La5Ru3Ga2 [I2_13] | r2SCAN | formation energy from the elements -0.53 eV per atom
Y3Ni3Zn8 [Immm] | r2SCAN | average Bader charge of Y 1.67 e | average Bader charge of Ni -0.59 e | average Bader charge of Zn -0.40 e
Ba2SrTc2N6 [C2/m] | HSE06 | calculated lowest direct bandgap 2.87 eV | calculated energy gap including spin-orbit interaction 2.68 eV
Pr2Pd2Cd [P4/mbm] | r2SCAN | Pr 5d electron count per atom (filled states) 2.3 | occupied Pr 5d band centre relative to E_F -2.16 eV | Pd 4d electron count per atom (filled states) 9.3 | occupied Pd 4d band centre relative to E_F -3.25 eV | Cd 4d electron count per atom (filled states) 9.9 | occupied Cd 4d band centre relative to E_F -8.83 eV
RbLi2Br3 [Immm] | r2SCAN+rVV10 shifted to the HSE06 gap | energy at which direct absorption first reaches 1 per micrometre 5.63 eV | calculated onset–gap separation (E_onset − E_gap) 0.12 eV | energy at which direct absorption first reaches 10 per micrometre 6.61 eV | linear absorption coefficient (direct transitions, 589 nm) 0.00 per μm | limiting efficiency of a 0.5-micrometre-thick solar cell based on the direct absorption spectrum 0.0 %
BaInAsO [Pmc2_1] | r2SCAN+rVV10 | Ba 5p electron count per atom (filled states) 5.9 | Ba 5p-band center vs. VBM (occupied states) -12.80 eV | In 5s electron count per atom (filled states) 0.9 | In 5s-band center vs. VBM (occupied states) -6.03 eV | In 5p electron count per atom (filled states) 1.3 | In 5p-band center vs. VBM (occupied states) -3.98 eV
Am2Ta2O7 [Fd-3m] | r2SCAN | size of the spin moment per americium atom with spin-orbit interaction included 5.62 μB | total spin moment M_spin with spin–orbit coupling (SOC) 13.60 μB per formula unit
Th3P4-type Nd3Te4 | r2SCAN+rVV10 | ε_2^inter(3 eV) 11 | ε_2^inter(5 eV) 9.2
BaAu2In5 [C2/m] | r2SCAN | formation energy from the elements -0.47 eV per atom
TlUSeS2 [Pmmn] | r2SCAN+rVV10 | effective DOS N_v (T = 300 K) 1.1e+20 per cm³ | splitting between the top valence band and the next same-spin band 0.00 eV | absolute energy difference between the majority- and minority-spin VBMs 0.01 eV
FrCr(CO3)2 [R-3] | r2SCAN+U | V/N 14.2 A^3/atom
C11H14O3S2 [P2_1] | r2SCAN+rVV10 | B_0 12 GPa
Mg8Mn3O11 [R-3m] | r2SCAN+U | electron band mass 0.46 m0
CuTa2Te4 [Pm] | r2SCAN | Re(ε) at 633 nm 9.3 | Im(ε) at 633 nm 6.4
RbTa(PO4)2 [C2/m] | r2SCAN + SOC | E_g (r2SCAN+SOC) 3.87 eV
MgNiSn [P4/nmm] | r2SCAN | spectral width of the indefinite-permittivity range 0.00 eV | avg. Im ε_inter for λ from 800 to 2500 nm 21
KBr·H2O [Pmma] | r2SCAN + SOC | E_g (r2SCAN+SOC) 4.94 eV
P2H4I3 [C2/c] | r2SCAN+rVV10 | L* 65 | CIELAB a* (+ red, − green) 0.00 | b* (CIELAB color) 16 | C* value in CIELAB color space 16
YGaIrO6 [P-31c] | r2SCAN | largest sphere-integrated spin magnetisation 1.10 μB
Ru2GaGe [P4/mmm] | r2SCAN | distance between the nearest ruthenium and germanium atoms 2.58 Å | distance between the nearest ruthenium and gallium atoms 2.62 Å
Mg2Zr2CuAgAu2 [P-4m2] | r2SCAN | Au 5d electron count per atom (filled states) 9.6 | occupied Au 5d band centre relative to E_F -5.26 eV
Ir3ZnAl2 [P4/mmm] | r2SCAN | ε_2^inter(3 eV) 12 | ε_2^inter(5 eV) 7.1
OsCl4 [Cmmm] | r2SCAN+rVV10 | atomization energy per atom with SOC 3.36 eV per atom
Zr2BiP [P6_3/mmc] | r2SCAN | avg. Im ε_inter for λ from 800 to 2500 nm 34
PdPt2Cu [R-3m] | r2SCAN | distance between the nearest platinum and copper atoms 2.63 Å | shortest Pd–Pd distance 2.73 Å
SrAuP [P-6m2] | r2SCAN | shear modulus 40.4 GPa | E 102 GPa | Poisson's ratio 0.26 | calculated density 7.55 g/cm3 | bulk modulus −V(∂P/∂V) 67.9 GPa | Ranganathan–Ostoja-Starzewski anisotropy index 0.31
BaYZn4 [P6/mmm] | r2SCAN | V_zz(Zn) 6.01 ×10²¹ V/m² | EFG asymmetry (Zn) 0.00 | Zn quadrupolar coupling magnitude 17.7 MHz | highest Zn NQR frequency 5.32 MHz
SrAu2GeSe2S2 [C2] | r2SCAN+rVV10 | C44 1.2 GPa | C55 13.1 GPa | C66 10.3 GPa | C15 -11.8 GPa | C25 2.4 GPa | C35 -12.5 GPa
CaBi3Se6 [P2_1/m] | r2SCAN+rVV10 | Bi 6s electron count per atom (filled states) 1.9 | occupied Bi 6s band centre relative to E_F -10.24 eV | Bi 6p electron count per atom (filled states) 2.3 | Se 4p electron count per atom (filled states) 4.7 | occupied Se 4p band centre relative to E_F -2.03 eV
La2NiPt3Al4 [P-4m2] | r2SCAN | bare intraband plasma frequency ħω_p 4.23 eV | minimum unscreened ħω_p over polarizations 2.67 eV | lowest plasmon energy 13.90 eV | plasmonic figure of merit −ε′/ε″ at 633 nm 0.33 | solar absorptance α_s (opaque) 38 % | visible light transmission (VLT) through a 10 nm film 33 %
MgPd2Ga2 [P4/mbm] | r2SCAN | Pd 4d electron count per atom (filled states) 9.3 | occupied Pd 4d band centre relative to E_F -3.85 eV | Ga 4s electron count per atom (filled states) 1.1 | occupied Ga 4s band centre relative to E_F -7.67 eV | Ga 4p electron count per atom (filled states) 2.5 | occupied Ga 4p band centre relative to E_F -3.94 eV
Cs2NpCl4F2 [I4/mmm] | r2SCAN+U | Cs 5p electron count per atom (filled states) 6.0 | Cs 5p-band center vs. VBM (occupied states) -6.72 eV | Np 6d electron count per atom (filled states) 1.5 | Np 6d-band center vs. VBM (occupied states) -3.10 eV | Np 5f electron count per atom (filled states) 3.7 | Np 5f-band center vs. VBM (occupied states) -0.74 eV